When scandium palladium telluride (Sc₆PdTe₂) in P6̄2m is calculated with DFT-r2SCAN, the largest site-resolved magnetic moment is 0.04 Bohr magnetons, the saturation magnetization is 0.02 T and the magnitude of the spin polarisation of the Fermi-level density of states is 14 %. We ran r2SCAN+rVV10 on AgRhTe4 in P2/m and found that its net spin moment is 0.0 Bohr magnetons per atom. When gadolinium nickel telluride (Gd₄NiTe₂) in Pnma is calculated with DFT-HSE06, the computed energy gap is 0.0 eV. When barium zincate in P3₁21 is calculated with DFT-HSE06, the computed energy gap is 3.9 eV. We ran r2SCANh on Sr7Cu16ZnO24 in Cm and found that its net spin moment is 0.0 Bohr magnetons per atom. We ran DFT-PBEsol on orthorhombic cobalt monophosphide and found that its density ρ is 6.75 g/cc, its energy relative to competing phases is -50 meV/atom and its Fermi-level density of states is 0.50 per eV per atom. As measured, CoP (Pnma) has a density of 6.24 g/cm³ (MnP type). When the (001) surface plane of calcium cobalt osmium silicide (Ca₂CoOsSi₂) in P4̄m2 is calculated with RPBE, the DFT-RPBE adsorption energy E_ads of H is -0.138 eV, the *CO adsorption energy ΔE from RPBE is -1.25 eV and the RPBE adsorption energy of H relative to that of CO is 1.11 eV. We ran HSEsol on MgHgSi2As4 in I-4 and found that its computed min. direct gap is 1.57 eV, its density ρ is 5.22 g/cc and its energy relative to competing phases is -2 meV/atom. When Zr3Si in P42/n is calculated with DFT-r2SCAN, the net spin moment is 0.0 Bohr magnetons per atom. When the (100) surface plane of laurite (ruthenium disulfide) is calculated with r2SCAN+rVV10, the E_vac − E_VBM is 5.2 eV. We ran DFT-HSE06 on silver vanadium oxide (AgV₂O₆) in P1̄ and found that its volume per atom is 14 Å3/atom. When the Hg₂CdSe₂S (310) surface in Cmc2₁ is calculated with DFT-r2SCAN, the surface formation energy is 0.2 J m⁻². When calcium gallium oxide (CaGa₁₀O₁₆) in R3m is calculated with DFT-r2SCAN, the net spin moment is 0.0 Bohr magnetons per atom. We ran the study of a defect (r2SCAN+rVV10, along one configuration coordinate) on substitutional nickel on the silver site (Ni_Ag) in Ag₂HgSiTe₄ in I4̄2m and found that its defect luminescence FWHM at 300 K is 0.19 eV and its defect Huang-Rhys factor S is 6.4. When the ordered Ga₀.₇₅Al₀.₂₅N (001) surface in Pm is calculated with r2SCAN+rVV10, the surface formation energy is 2.1 J m⁻². When the (012) surface of Lu3Cu3Ga8 in Immm is calculated with DFT-r2SCAN, the work function Φ is 3.9 eV. When scandium hafnium tantalum germanide (ScHf₄TaGe₄) in P4/m is calculated with DFT-r2SCAN, the bulk elastic modulus is 143 GPa. When rhodium in an interstitial position (Rhᵢ) in AgPS in Pnma is calculated with the study of a defect (r2SCAN, against HSE06's band edges), the formation energy of the defect with the Fermi level at mid-gap, under growth conditions that favour it is 3.42 eV and the formation energy of the interstitial with the Fermi level at midgap, referenced to the pure element is 0.98 eV. We ran r2SCAN+rVV10 on Y₂Te₂S in Fddd and found that its computed energy gap is 1.0 eV. We ran r2SCAN+rVV10 on yttrium telluride (Y₂Te₅) in Cmcm and found that its exfoliation energy is 23.1 meV Å⁻². When HfV2O6 in P42/mnm is calculated with r2SCAN+U, the volume per atom is 11 Å3/atom. When the potassium hydrogen disulfate (121̄) surface in P2₁/c is calculated with DFT-r2SCAN, the surface formation energy is 0.2 J m⁻². We ran DFT-r2SCAN on cadmium beryllium telluride (CdBe₄Te₅) in I4̄m2 and found that its formation energy E_f of the most favorable swap defect between two different elements is 0.15 eV. When the (110) surface plane of magnesium iridium oxide (MgIrO₄) in P2/c is calculated with DFT-r2SCAN, the surface formation energy is 0.9 J m⁻².